According to HSE (33% exact exchange) with charged-cell correction, 500 °C-annealed GaP with a GaAs content of 40% and beryllium doping of 10^19.24 cm⁻³ (growth conditions: 1000 °C, anion share 0.65, 10^−2 bar hydrogen) has an acceptor level measured from the valence-band edge of 0.0317 eV.

According to HSE06 with charged-cell correction, aluminum-doped 4H-SiC with a doping concentration of 10^19.3 cm⁻³, grown at 2175 °C, an anion share of 1 and a hydrogen pressure of 10^−1 bar (remark: hydrogen from H2 or its compound with the anion, whichever gives it the lower chemical potential) has an acceptor level measured from the valence-band edge of 0.213 eV.

At the HSE06 with charged-cell correction level, 4H-SiC, doped with 10^17.8 cm⁻³ Al, grown at 1500 °C with anion share 1 and 10^−1 bar of hydrogen, annealed at 1200 °C (remark: hydrogen from H2 or its compound with the anion, whichever gives it the lower chemical potential) shows an acceptor level measured from the valence-band edge of 0.213 eV.

At the VASP (PBEsol) level, CuGaSe2 (dopant: Be, doping density: 10^15/cm³, growth: 350 °C at anion share 1 and Cu share 0.5) shows an acceptor level measured from the valence-band edge of 0.0408 eV, a log10 of the compensating charge concentration in cm⁻³ of 18.52 and a chemical-potential supersaturation of -0.610 eV.

At the VASP (PBEsol with hybrid band edges) level, CuScO2, doped with 10^17.6 cm⁻³ Zn, grown at 1100 °C with anion share 1 and copper share 1 shows an acceptor level measured from the valence-band edge of 0.256 eV.

At the VASP (PBEsol with hybrid band edges) level, 10^17 cm⁻³ Mg-doped AlN from growth at 1400 °C and anion share 1 shows an acceptor level measured from the valence-band edge of 1.22 eV.

At the HSE (33% exact exchange) with PBEsol spin-orbit shift level, CuI, doped with 10^16 cm⁻³ Li, grown at 150 °C with anion share 0.8 shows an acceptor level measured from the valence-band edge of 0.150 eV.

At the VASP (PBEsol with hybrid band edges) level, cubic GaN doped with magnesium to a concentration of 10^15.2 cm⁻³ and annealed at 900 °C after growth at 1400 °C, anion share 1 and a hydrogen pressure of 10^0 bar (remark: hydrogen from H2 or its compound with the anion, whichever gives it the lower chemical potential) shows an acceptor level measured from the valence-band edge of 0.127 eV.

At the DFT code (r2SCAN) level, Cu2O, doped with 10^17.1 cm⁻³ Na, grown at 900 °C with anion share 0.62 shows an acceptor level measured from the valence-band edge of 0.145 eV and a log10 of the compensating charge concentration in cm⁻³ of 16.23.

According to HSE (33% exact exchange) with charged-cell correction, 475 °C-annealed GaAs with a GaP content of 35% and magnesium doping of 10^18.8 cm⁻³ (growth conditions: 1000 °C, anion share 0.75, 10^−1 bar hydrogen) has an acceptor level measured from the valence-band edge of 0.0273 eV.

At the VASP (PBEsol with hybrid band edges) level, zinc-doped GaN containing 32 mol% AlN, with a dopant concentration of 10^16.35 cm⁻³, after growth in 10^−6 bar of hydrogen at 800 °C and anion share 0.9 (remark: hydrogen from H2 or its compound with the anion, whichever gives it the lower chemical potential) shows an acceptor level measured from the valence-band edge of 1.02 eV.

At the VASP (PBEsol with hybrid band edges) level, 1000 °C-annealed GeO2 with a SnO2 content of 25% and gallium doping of 10^15 cm⁻³ (growth conditions: 1000 °C, anion share 1, 10^0 bar hydrogen) (remark: hydrogen from H2 or its compound with the anion, whichever gives it the lower chemical potential) shows an acceptor level measured from the valence-band edge of 0.311 eV.

According to VASP (PBEsol with hybrid band edges), AlN + 3% GaN (dopants: Mg 10^16.2/cm³ and In 10^19/cm³, growth conditions: 1100 °C and anion share 1) has an acceptor level measured from the valence-band edge of 1.20 eV.

According to HSE (33% exact exchange) with PBEsol spin-orbit shift, 10^17 cm⁻³ Zn-doped GaAs from growth at 700 °C and anion share 0.4 has an acceptor level measured from the valence-band edge of 0.0236 eV.

At the VASP (PBEsol with hybrid band edges) level, 350 °C-annealed GaSb with an AlSb content of 40% and zinc doping of 10^19.33 cm⁻³ (growth conditions: 700 °C, anion share 0.6, 10^−3 bar hydrogen) shows an acceptor level measured from the valence-band edge of 0.0198 eV and a log10 concentration at the solubility limit (at./cm³) of 20.14.

According to HSE (33% exact exchange), 10^19.6 cm⁻³ Na-doped SnSe from growth at 550 °C and anion share 1 has an acceptor level measured from the valence-band edge of 0.00300 eV.

According to VASP (PBEsol), lithium-doped CuAlO2 with a dopant concentration of 10^16 cm⁻³, grown at 1100 °C and a hydrogen partial pressure of 10^0 bar with anion and copper shares of 0.7 and 0 respectively (remark: hydrogen from H2 or its compound with the anion, whichever gives it the lower chemical potential) has an acceptor level measured from the valence-band edge of 0.541 eV, a log10 concentration at the solubility limit (at./cm³) of 20.50 and a chemical-potential supersaturation of -1.29 eV.

According to HSE (33% exact exchange) with PBEsol spin-orbit shift, InAs with 47% GaAs, doped with 10^18.5 cm⁻³ Zn, grown at 850 °C with anion share 0.6 and 10^−1 bar of hydrogen, annealed at 400 °C has an acceptor level measured from the valence-band edge of 0.0198 eV.

According to HSE (33% exact exchange) with charged-cell correction, 10^18.7 cm⁻³ Li-doped SnS from growth at 300 °C and anion share 0.9 has an acceptor level measured from the valence-band edge of 0.00139 eV.

According to VASP (PBEsol with hybrid band edges), a crystal of GeO2 with aluminum doping of 10^19 per cm³, thermally annealed at 750 °C following 800 °C growth at anion share 1 under hydrogen at 10^0 bar (remark: hydrogen from H2 or its compound with the anion, whichever gives it the lower chemical potential) has an acceptor level measured from the valence-band edge of 0.313 eV.

At the DFT code (r2SCAN) level, CuInSe2 (dopant: Li, doping density: 10^18/cm³, growth: 450 °C at anion share 1 and Cu share 0.5) shows an acceptor level measured from the valence-band edge of 0.0386 eV.

At the HSE (25% exact exchange in Si, 33% in Ge) level, Ga-doped Ge with a doping level of 10^20.37 cm⁻³ and a growth temperature of 900 °C shows an acceptor level measured from the valence-band edge of 0.00983 eV.

At the VASP (PBEsol) level, CuGaO2 (dopant: Mg, doping density: 10^20.7/cm³, growth: 1000 °C at anion share 0.6 and Cu share 1) shows an acceptor level measured from the valence-band edge of 0.452 eV and a log10 of the compensating charge concentration in cm⁻³ of 16.95.

According to HSE (33% exact exchange) with charged-cell correction, a crystal of ZnO with lithium doping of 10^15.2 per cm³, thermally annealed at 700 °C following 900 °C growth at anion share 0.85 under hydrogen at 10^0 bar (remark: hydrogen from H2 or its compound with the anion, whichever gives it the lower chemical potential) has an acceptor level measured from the valence-band edge of 0.499 eV.